Simulation summary

We ran PBEsol with spin–orbit coupling on Pt2CuAl (space group P4/mmm) and found that its highest phonon energy is 43 meV.
When delta-chromium is calculated with r²SCAN, the highest phonon energy is 43 meV.
We ran PBEsol with spin–orbit coupling on Sc2Ir5P2 (space group P4/mmm, tetragonal) and found that its highest phonon energy is 64 meV.
When Y3MgIn2 (space group Cmmm) is calculated with r²SCAN, the highest phonon energy is 31 meV.
We ran r²SCAN on ZrCuGe (space group Pnma, orthorhombic) and found that its highest phonon energy is 33 meV.
When Sc2SbSe (space group Pmmn, orthorhombic) is calculated with r²SCAN, the highest phonon energy is 34 meV.
We ran PBEsol on HSE06 bands with spin–orbit coupling on electrons in Mg4Te3Se (space group P-4m2) and found that its highest phonon energy is 38 meV.
We ran r²SCAN on La6Mg23C (space group Fm-3m) and found that its highest phonon energy is 37 meV.
We ran PBEsol with spin–orbit coupling on TiW3 (space group Immm, orthorhombic) and found that its highest phonon energy is 37 meV.
When LaMg2 (space group P6_3/mmc, hexagonal) is calculated with r²SCAN, the highest phonon energy is 35 meV.
When BaPdSb2 (space group Cmcm, orthorhombic) is calculated with PBEsol with spin–orbit coupling, the highest phonon energy is 22 meV.
When zirconium silicon selenide (ZrSiSe) (space group P4/nmm, tetragonal) is calculated with r²SCAN, the highest phonon energy is 45 meV.
We ran r²SCAN on ScRuRhIn (space group Pmmm, orthorhombic) and found that its highest phonon energy is 37 meV.
We ran r²SCAN on V7Ge (space group Pm-3) and found that its highest phonon energy is 40 meV.
When rock-salt scandium monoselenide (space group Fm-3m, cubic) is calculated with r²SCAN, the highest phonon energy is 30 meV.
When Nb4NiSi (space group P4/mcc, tetragonal) is calculated with r²SCAN, the highest phonon energy is 55 meV.
When BaPtSi3 (space group I4mm, tetragonal) is calculated with PBEsol with spin–orbit coupling, the highest phonon energy is 46 meV.
We ran r²SCAN on La3Mg3In8 (space group Immm, orthorhombic) and found that its highest phonon energy is 30 meV.
When p-type transport in hexagonal germanium dioxide is calculated with PBEsol on HSE06 bands with spin–orbit coupling (remark: At their thermal speed the carriers would travel less than 0.5 nm between collisions, so transport in bands, which the calculation assumes, doesn't hold), the highest phonon energy is 118 meV.
We ran r²SCAN on PdAg7 (space group Fm-3m, cubic) and found that its highest phonon energy is 22 meV.
We ran r²SCAN on SrAg (space group Pnma) and found that its highest phonon energy is 15 meV.
When Y3NiPt2Zn3 (space group P-62m) is calculated with PBEsol with spin–orbit coupling, the highest phonon energy is 26 meV.
We ran r²SCAN on ordered ZrSb0.5P0.5 (space group P6_3/mmc, hexagonal) and found that its highest phonon energy is 47 meV.
We ran r²SCAN on Ba2IrO3 (space group Immm, orthorhombic) and found that its highest phonon energy is 98 meV.
We ran PBEsol with spin–orbit coupling on Rb2Hg7 (space group P-3m1, trigonal) and found that its highest phonon energy is 11 meV.
We ran r²SCAN on ZrPd2Pt5 (space group I4/mmm) and found that its highest phonon energy is 26 meV.
When ZrTa3C4 (space group Pm-3m) is calculated with r²SCAN, the highest phonon energy is 92 meV.
When hafnium digermanide (HfGe2) (space group Cmcm, orthorhombic) is calculated with r²SCAN, the highest phonon energy is 31 meV.
When C15 ScAl2 (space group Fd-3m, cubic) is calculated with r²SCAN, the highest phonon energy is 59 meV.
When ScMo2AlC2 (space group P63/mmc) is calculated with r²SCAN, the highest phonon energy is 83 meV.
We ran r²SCAN on Nb4GaSnC2 (space group P-6m2, hexagonal) and found that its highest phonon energy is 77 meV.
We ran r²SCAN on ZrPtAl (space group P-62m, hexagonal) and found that its highest phonon energy is 43 meV.